Simulation summary

formula & space group & case & method & remark & result \\
\hline
monoclinic BaSrAu$_2$Si$_4$P$_6$ & Pm & - & optB88-vdW & doubtful: it includes the strain energy of another functional's geometry & formation energy -0.5 eV per atom \\
tetragonal Na$_2$MnSnSe$_4$ & I$\bar{4}$ & - & DFT (PBEsol) & - & volume 28 Å³ per atom \\
orthorhombic NaSnI$_3$ & Cmc2$_1$ & - & r²SCAN+rVV10 & - & hole mass (harmonic mean over directions) 1.009 m_e \\
orthorhombic SrCa$_2$Ga$_4$ & Immm & +3.6% biaxial strain in (001), no Poisson relaxation & DFT (PBEsol) & - & lowest optical phonon at the zone centre (negative if imaginary) 61.23 cm⁻¹ \\
chalcopyrite-type CuPN$_2$ & - & +2.4% axial strain in the [001] direction & r2SCAN meta-GGA & - & volume 10 Å³ per atom \\
cubic Sr$_3$GeO$_5$ & P$\bar{4}$3m & under 20 GPa pressure & DFT-LDA & - & volume 14 Å³ per atom \\
SrCa2P2 & P-3m1 & - & GLLB-SC & - & hole mass (harmonic mean over directions) 0.824 m_e \\
monoclinic Cd$_3$Al$_3$Sb$_2$AsSe$_3$ & Cm & - & AM05 & doubtful: it includes the strain energy of another functional's geometry & formation energy -0.4 eV per atom \\
LuCoF6 & R-3 & - & TM & - & net magnetic moment 0.5 μB per atom \\
CuAgSn & R-3m & - & DFT (PBEsol) & - & formation energy 0.1 eV per atom \\
monoclinic WVGeSi$_3$ & Cm & - & DFT (PBEsol) & - & lowest optical phonon at the zone centre (negative if imaginary) 167.1 cm⁻¹; electron-phonon coupling constant λ 0.193; electrons' mean free path at 300 K 11.54 nm \\
orthorhombic Sn$_2$GeSi$_5$ & Cmm2 & - & r2SCAN meta-GGA & without LO-TO splitting & highest zone-center phonon frequency 454 cm⁻¹ \\
orthorhombic LaMoN$_3$ & Pmc2$_1$ & - & HSE06 hybrid DFT & - & formation energy -0.9 eV per atom \\
Cd5STe4 & R3m & -0.8% uniaxial strain along [1-100] & Stillinger-Weber (force field) & - & lowest optical phonon at the zone centre (negative if imaginary) 31.75 cm⁻¹ \\
monoclinic TaNbPt$_2$ & C2/m & +2.4% biaxial strain in (001), no Poisson relaxation & r2SCAN meta-GGA & - & mean distance to the nearest neighbour 2.841 Å; shortest distance from Pt to its first shell of neighbours 2.838 Å; longest distance from Pt to its first shell of neighbours 2.972 Å \\
orthorhombic Ti$_3$CoIr$_2$Al$_6$ & Cmmm & under 20 GPa pressure & PET-OMAD-S (machine-learned potential) & - & lowest optical phonon at the zone centre (negative if imaginary) 121.3 cm⁻¹ \\